[Kwant, on bands from HSE06 with spin-orbit coupling] BiSbS3 in Pnma (remark: for an indirect gap, without phonons): tunnelling resistance at zero bias = 4.3 log₁₀ of Ω cm²
[Kwant, on bands from HSE06 with spin-orbit coupling] PtIn6Ge2O9 in Fm-3m, donors: 10, acceptors: 10, bias: 0.3, permittivity: 8.38 (remark: or more, for an indirect gap, without phonons, with a chosen permittivity of 8.38): tunnelling resistance at zero bias = 5 log₁₀ of Ω cm²
[Kwant, on bands from HSE06 with spin-orbit coupling] GaN: tunnelling resistance at zero bias = 4.7 log₁₀ of Ω cm², tunnelling current at a reverse bias of 0.3 V = -3 log₁₀ of A/cm²
[Kwant, on bands from HSE06 with spin-orbit coupling] ordered MgSn0.5Si0.5N2 in Pmn21, no. 31: tunnelling resistance at zero bias = 4.6 log₁₀ of Ω cm², tunnelling current at a reverse bias of 0.3 V = -2.6 log₁₀ of A/cm²
[Kwant, on bands from HSE06 with spin-orbit coupling] Zn2PtO4 in Imma, no. 74 (remark: or more, for an indirect gap, without phonons): tunnelling resistance at zero bias = 5 log₁₀ of Ω cm²
[Kwant, on bands from HSE06 with spin-orbit coupling] In2TeSe4 in I4/m (remark: or more, for an indirect gap, without phonons): tunnelling resistance at zero bias = 5 log₁₀ of Ω cm²
[Kwant, on bands from HSE06 with spin-orbit coupling] Mg4SiS6 in Cc, no. 9 (remark: or more): tunnelling resistance at zero bias = 5 log₁₀ of Ω cm²
[Kwant, on bands from HSE06 with spin-orbit coupling] SiO2 in I-42d, no. 122 (remark: or more): tunnelling resistance at zero bias = 5 log₁₀ of Ω cm²